| Crystal | Space group | Case | Functional | V/N [Å³/atom] |
|---|---|---|---|---|
| KPtAs | P2$_{1}$/c | nonmagnetic calculation | DFT (r2SCAN) | 26.0 |